Computed values

amorphous HfO₂/monolayer MoS₂ stack, O dangling bond (backed by three Hf) (charge 0; spin moment 1 μB; 2.0 Å into the amorphous HfO2 from the interface; nearest its centre are O at 0.0 Å, Hf at 2.1 Å and Hf at 2.2 Å) in a stack
functional: PBEsol on HSE06+D3(BJ) geometries
remark: atoms' shifts narrowly missed their lab check; one small model of the interface; the carrier is trapped on other atoms nearby
initial-state O 1s binding-energy shift caused by the defect (one atom 2.9 Å from the defect's centre, the lower in value of 2 sorts there): -0.10 eV
initial-state O 1s binding-energy shift caused by the defect (one atom 2.9 Å from the defect's centre, the higher in value of 2 sorts there): 0.07 eV
initial-state O 1s binding-energy shift caused by the defect (one atom 3.0 Å from the defect's centre): -0.05 eV
initial-state O 1s binding-energy shift caused by the defect (one atom 3.1 Å from the defect's centre, the lower in value of 2 sorts there): 0.35 eV
initial-state O 1s binding-energy shift caused by the defect (one atom 3.1 Å from the defect's centre, the higher in value of 2 sorts there): 1.42 eV
initial-state O 1s binding-energy shift caused by the defect (one atom 3.2 Å from the defect's centre): -0.01 eV

m-HfO₂(001)/a-SiO₂ heterostructure, O vacancy (charge +1; spin moment 1 μB; 5.9 Å into the monoclinic HfO2 from the interface; nearest its centre are Hf at 2.1 Å, Hf at 2.2 Å and Hf at 2.2 Å) in a stack
functional: PBEsol on HSE06 geometries
remark: atoms' shifts narrowly missed their lab check; one small model of the interface
initial-state O 1s binding-energy shift caused by the defect (one atom 3.6 Å from the defect's centre): 0.21 eV
initial-state Hf 4f binding-energy shift caused by the defect (one atom 3.7 Å from the defect's centre): 0.22 eV
initial-state O 1s binding-energy shift caused by the defect (one atom 3.7 Å from the defect's centre): 0.12 eV